When an O atom (neighbours Ga at 1.98 Å (which has 5 O), In at 2.07 Å (4 O), In at 2.08 Å (5 O); 3.18 Å from the defect) at an O vacancy (charge +2; the missing O was bonded to 2 In, 1 Ga and 1 Zn; nearest metals In at 2.3 Å, Zn at 2.5 Å, In at 3.0 Å, Ga at 3.3 Å and Ga at 3.4 Å) in amorphous InGaZnO4 quenched at 270 K/ps is calculated with r2SCAN ΔSCF (remark: not checked against measurements; a learned potential made the glass; includes a lasting rearrangement of the glass; without the cell's charged background, about 0.2 eV higher per unit of positive charge), the O 1s binding energy relative to the average for oxygen in the defect-free film is -0.05 eV.